Simulation summary

Q: What does r2SCAN meta-GGA give for an added bromine atom in amorphous Ru50Ta50 (in one cell, at the highest saddle of the easiest endless path, with nearby atoms Ru 2.36, Ru 2.42, Ta 2.54, Ta 2.54, Ta 2.61, Ta 2.64 Å away) (remark: a learned potential made the glass)?
A: The Bader charge on Br is -0.78 e, the approximate partial volume of Br is 23.8 Å^3 and the greatest distance moved by a host atom (one of the ruthenium atoms) is 1.65 Å.